First-principles data

[ωB97X-D3(BJ)] gas-phase silylation reaction RhCl(CO)2 + SiH2Cl2 → Rh(SiHCl2)(CO)2 + HCl: molar entropy of the transition structure for elementary step 2 of 2 on the singlet PES relative to the separated reactants (298 K, 1 bar) = -164.3 J/(mol K), zero-point correction to the barrier measured from the separated reactants for step 2 of 2 on the singlet pathway = -7.1 kJ mol⁻¹